Computed values

Task: estimate the LC-ωPBE-D3(BJ)/SMD//B3LYP-D4 with no outer waters result for the aqueous ligand substitution [MoF3(OH)(H2O)2] + HF → [MoF4(H2O)2] + H2O (remark: not checked against measurements, and ωB97M-V/SMD's mean absolute error on binding constants is 8.1 log units; a structure keeps a stray imaginary mode).
Answer: decadic logarithm of Keq at 25 °C 4.8

Q: What does PBE0-D3(BJ)/SMD//B3LYP-D4 with no outer waters and a literature proton hydration energy give for ligand substitution in aqueous medium ([TaO(OH)3(H2O)2] + H⁺ + NO3⁻ ⇄ [Ta(NO3)(OH)4(H2O)] + H2O) (ligand, in any protonation state: nitrate) (remark: not checked against measurements, and ωB97M-V/SMD's mean absolute error on binding constants is 8.1 log units)?
A: The decadic logarithm of Keq at 25 °C is 4.4.

Task: estimate the LC-ωPBE-D3(BJ)/SMD//B3LYP-D4 with no outer waters result for the aqueous equilibrium [Zr(OH)4(H2O)2] + H4SiO4 ⇌ [Zr(H3SiO4)(OH)3(H2O)2] + H2O (ligand, in any protonation state: silicate) (remark: not checked against measurements, and ωB97M-V/SMD's mean absolute error on binding constants is 8.1 log units).
Answer: decadic logarithm of Keq at 25 °C 4.9

Q: What does PBE0-D3(BJ)/SMD//B3LYP-D4 with 12 explicit outer waters give for the reaction [Zr(O2)(OH)2(H2O)2] + H2O2 ⇌ [Zr(O2)2(H2O)4] in aqueous solution (ligand, in any protonation state: peroxide) (remark: not checked against measurements, and ωB97M-V/SMD's mean absolute error on binding constants is 1.8 log units)?
A: The decadic logarithm of Keq at 25 °C is 9.6.